Formula	Space group	Case	Theory	Result
Nb2TaN3	Pmn21	-	SCAN	density of states within about 0.4 eV of the Fermi level 0.085 states/eV per atom
ZrTe2	C2/m	-	r2SCAN+rVV10	density of states within about 0.4 eV of the Fermi level 0.282 states/eV per atom
HfZrN2	P3m1	-	MS2	density of states within about 0.4 eV of the Fermi level 0.321 states/eV per atom
AlScAs2	R-3m	S_As, 25% S	DFT-PBEsol	density of states within about 0.4 eV of the Fermi level 0.375 states/eV per atom
MoTaC2	P-6m2	-	DFT-PBE	density of states within about 0.4 eV of the Fermi level 0.508 states/eV per atom
MoWTaN3	R3	-	MS2	density of states within about 0.4 eV of the Fermi level 0.482 states/eV per atom
Sc2TeSe	P3m1	S substituting for Te (site 2 of 3), 1 in 9	DFT (LDA)	density of states within about 0.4 eV of the Fermi level 0.564 states/eV per atom
Mn2IrFe	Fm-3m	-	LAK	density of states within about 0.4 eV of the Fermi level 1.168 states/eV per atom; spin polarisation near the Fermi level -24.10 %; largest spin moment on one atom 3.407 μB